Calculated properties

We ran r²SCAN on KPaTiO5 in C2/c and found that its dNN(Ti–O) is 1.82 Å, its dNN(Pa–O) is 2.12 Å and its dNN(K–O) is 2.61 Å.